Task: estimate the r²SCAN result for substitutional Ni on the N site in tantalum mononitride (TaN) (P-62m, #189).
Answer: Ni Bader charge -1.16 e, Ni site moment, m(Ni) 0 μB, relaxation volume 10.1 Å³ and closest Ni-Ta contact 2.17 angstrom

Task: estimate the LAK on r2SCAN geometries result for an O atom (bonded to 2 Ga and 2 Zn; to 1 Ga and 2 Zn without the defect; 3.19 Å from the defect) at an O vacancy with one H 2.5 Å away (charge -1; as H on metal; the missing O was bonded to 1 Ga and 2 Zn; the metals nearest to the vacant site are Ga at 1.6 Å, Zn at 1.7 Å, Zn at 2.2 Å, Ga at 2.9 Å and Ga at 3.3 Å) in amorphous Ga-Zn-O with Ga:Zn = 1:1 (remark: such values missed their lab check; a learned potential made the glass; metals trap two of the electrons).
Answer: ¹⁷O quadrupolar coupling constant C_Q -2.87 MHz

Task: estimate the r2SCAN on r2SCAN+rVV10 geometries result for a C atom (in C10H30N5Ta; bonded to 3 H and N; one of 10 alike) of reacted Ta(NMe2)5 (split into C8H24N4Ta (on Hf and O) and C2H6N (on Hf)) on bare monoclinic HfO2(001) (coverage 0.95 per nm²) (remark: the surface is metastable, as it has a lower form; includes a rearrangement of the slab; other products may be lower).
Answer: ground-state partial charge on C from Bader analysis 0.41 e, C Bader charge (core-hole state, incl. hole charge) -0.78 e, adsorbate Bader electron gain in the core-hole state (overstates charge transfer) 0.11 and peak-to-peak variation of the initial-state carbon 1s shift among like atoms 1.25 eV

Task: estimate the harmonic transition-state theory on rev-vdW-DF2 result for *MoO2F2 → *MoO2F + *F on CH3*-precovered Mo(110), 7.1 CH3* nm⁻² (1.12 nm² cell) (remark: this method missed its lab check on clean surfaces' barriers; the barrier may be too high, as the path starts above the reactants' lowest state; the saddle has no imaginary mode on a rigid slab; may be too fast, as any rise to the separated fragments isn't counted).
Answer: log10(k1/s⁻¹), forward step, T = 200 °C 2.5, log10(k1/s⁻¹), forward step, T = 300 °C 4.3, log10(k1/s⁻¹), forward step, T = 400 °C 5.6 and common logarithm of the reaction probability per surface collision from the gas phase at 300 °C, layer blocking not included 0.0

Task: estimate the r²SCAN result for interstitial P in WC (P-6m2) (another low site, P next to 3 C, 1.68 Å from the nearest ideal C site).
Answer: P vibrational energy ħω (lowest of three modes, frozen host lattice) 64 meV, second-lowest of the three local vibrational mode energies of P (host atoms fixed) 73 meV and highest vibrational mode energy ħω of P (host atoms fixed) 73 meV

Q: What does GGA-PBEsol give for a supported Sn_5 cluster on a single layer of WS2 (unreacted with the surface) (remark: the same calculation in r2SCAN+rVV10 missed its lab check)?
A: The ΔE(upright or heaped − flat-lying) is -0.93 eV.

Q: What does r2SCAN on HSE06 geometries give for a complex of substitutional Al on the Si site and substitutional N on the O site in hafnon (hafnium orthosilicate) (charge +3, spin 1/2, about C1 symmetry, nucleus: Hf with 8 O at 2.07 to 2.64 Å, 3.44 Å from the atom with the most spin)?
A: The ∫(ρ↑ − ρ↓) dV over the atom's Voronoi cell is 0.013 electrons.

Task: estimate the HSE06 on r2SCAN+rVV10 geometries result for polar orthorhombic (Pca21) Hf0.5Zr0.5O2 with Ba on 6.25% of the cation sites and Ta on 12.5% of the cation sites (stress-free, one quasi-random Hf13Zr13Ta4Ba2O64 cell, uniform polarization reversal with the polar and spacer layers swapping roles) (remark: not checked against measurements; may be too low, as this method's own top may lie elsewhere; another path to the same state is lower).
Answer: transition-state energy for polarization switching, relative to the initial polar state 12.1 meV per formula unit